First-principles data

- FeNi3 (space group No. 59), +1.5% shear strain between [100] and [001]: EAM (force field) strain energy 0.566 meV per atom, shear stress 1.141 GPa
- Pb2CrO5 (space group No. 12), +1.6% uniaxial strain along [100], other dimensions held: PBEsol strain energy 1.062 meV per atom, axial stress under uniaxial loading (tensile positive) 1.313 GPa
- Ti2NbHfO8 (space group No. 8), +1.5% biaxial strain in the (001) plane: PBEsol strain energy 5.607 meV per atom, half-trace of the in-plane stress tensor (compression negative) 4.846 GPa
- Ni2BaAsSb (space group No. 107), +1.5% uniaxial strain along [001]: MACE-MPA-0 (machine-learned potential) strain energy 0.653 meV per atom, axial stress under uniaxial loading (tensile positive) 0.636 GPa
- Li3N (space group No. 191), +0.5% biaxial strain in the (0001) plane: PBEsol strain energy 0.084 meV per atom, half-trace of the in-plane stress tensor (compression negative) 0.781 GPa
- WS2 (space group No. 194), -2.4% biaxial strain in the (0001) plane: MACE-MPA-0+D3(BJ) (machine-learned potential) strain energy 22.80 meV per atom, half-trace of the in-plane stress tensor (compression negative) -9.058 GPa
- MoSSe, atomically thin sheet, -1% biaxial strain in its plane: PET-OMAD-S (machine-learned potential) strain energy 2.867 meV per atom, avg. in-plane σ_2D (tension > 0) -1.579 N/m
- Ga2NAs (space group No. 115), +1.12% shear strain between [100] and [001]: PBEsol strain energy 0.440 meV per atom, shear stress 0.773 GPa
- Al5Ti3 (space group No. 47), +1% biaxial strain in the (010) plane: EAM (force field) strain energy 0.714 meV per atom, half-trace of the in-plane stress tensor (compression negative) 0.663 GPa
- SnGeSi2O8 (space group Pm), +2% biaxial strain in the (010) plane: rigid-ion Morse (force field) strain energy 10.01 meV per atom, half-trace of the in-plane stress tensor (compression negative) 8.028 GPa
- In5P3As2 (space group R3m), -2.4% biaxial strain in the (0001) plane: GFN1-xTB (tight binding) strain energy 10.29 meV per atom, half-trace of the in-plane stress tensor (compression negative) -2.571 GPa
- Ti2SrBaO6 (space group No. 38), +3% uniaxial strain along [010], other dimensions held: rigid-ion Morse (force field) (remark: doubtful) strain energy 7.442 meV per atom, axial stress under uniaxial loading (tensile positive) 6.083 GPa